Computed values

| crystal | system | method | mixing enthalpy ΔH$_{mix}$ with respect to HfSnS$_2$Se$_2$ and HfSnTe$_2$Se$_2$ in the same 2D structure [meV atom⁻¹] |
|---|---|---|---|
| Hf2Sn2TeS3Se4 | sheet | PBE | -3.888 |